reaction [In(NO₃)₂(H₂O)₄]⁺ + NO₃⁻ ⇌ [In(NO₃)₃(H₂O)₃] + H₂O in water, ligand, in any protonation state: nitrate; PBE0-D3(BJ)/SMD//B3LYP-D4 with no outer waters (remark: the same calculation in ωB97M-V/SMD missed its lab check; the method's mean absolute error on like measurements is 8.8 log units); log10 K_assoc at T = 25 °C 2.3
aqueous equilibrium [Cu(H2O)6]²⁺ + C10H12N2O8⁴⁻ ⇌ [Cu(C10H12N2O8)]²⁻ + 6 H2O, ligand, in any protonation state: ethylenediaminetetraacetate; ωB97M-V/SMD//B3LYP-D4 with no outer waters (remark: this method missed its lab check; the method's mean absolute error on like measurements is 8.1 log units); log10 K_assoc at T = 25 °C 49.0; standard reaction Gibbs energy at 25 °C -279.8 kJ mol⁻¹
C₃H₄N₂ binding to [Mn(H₂O)₆]²⁺ in water (giving [Mn(C₃H₄N₂)(H₂O)₅]²⁺ + H₂O), ligand, in any protonation state: pyrazole; LC-ωPBE-D3(BJ)/SMD//B3LYP-D4 with no outer waters (remark: the same calculation in ωB97M-V/SMD missed its lab check; the method's mean absolute error on like measurements is 8.8 log units); log10 K_assoc at T = 25 °C 2.2
[Sn(H₂O)₅]²⁺ + CH₂N₅⁻ = [Sn(CH₃N₅)(OH)(H₂O)₂]⁺ + 2 H₂O (aqueous), ligand, in any protonation state: 5-aminotetrazolate; LC-ωPBE-D3(BJ)/SMD//B3LYP-D4 with no outer waters (remark: the same calculation in ωB97M-V/SMD missed its lab check; the method's mean absolute error on like measurements is 8.8 log units); log10 K_assoc at T = 25 °C 14.1
[Ru(H₂O)₆]³⁺(aq) + I⁻(aq) ⇌ [RuI(H₂O)₅]²⁺(aq) + H₂O; ωB97M-V/C-PCM//B3LYP-D4 with no outer waters (remark: the same calculation in ωB97M-V/SMD missed its lab check); log10 K_assoc at T = 25 °C 13.6
the aqueous equilibrium [Cr(H2O)6]³⁺ + C6H5N3 ⇌ [Cr(C6H5N3)(H2O)5]³⁺ + H2O, ligand, in any protonation state: benzotriazole; ωB97M-V/C-PCM//B3LYP-D4 with no outer waters (remark: the same calculation in ωB97M-V/SMD missed its lab check); log10 K_assoc at T = 25 °C 2.8
reaction of [Ni(H₂O)₆]²⁺ with C₆H₅O⁻ in water to give [Ni(C₆H₅O)(H₂O)₅]⁺ and H₂O, ligand, in any protonation state: phenolate; ωB97M-V/SMD//B3LYP-D4 with 12 explicit outer waters (remark: this method missed its lab check; the method's mean absolute error on like measurements is 1.8 log units); log10 K_assoc at T = 25 °C 4.9; standard reaction Gibbs energy at 25 °C -28.0 kJ mol⁻¹
displacement of 3 H₂O from [Sn(H₂O)₅]²⁺(aq) by C₆H₄O₂²⁻(aq) to form [Sn(C₆H₄O₂)(H₂O)₂](aq), ligand, in any protonation state: catecholate; ωB97M-V/SMD//B3LYP-D4 with 12 explicit outer waters plus a DLPNO-CCSD(T) correction found without them (remark: the same calculation in ωB97M-V/SMD missed its lab check; the method's mean absolute error on like measurements is 2.3 log units); log10 K_assoc at T = 25 °C 22.2